{"compound": "Sr2TaNbO6", "space_group": "Fm-3m", "method": "SevenNet-l3i5 (machine-learned potential)", "bulk elastic modulus [GPa]": 170}
{"compound": "HgZnSeTe", "space_group": "Pmn21", "method": "DFT (LDA)", "bulk elastic modulus [GPa]": 55}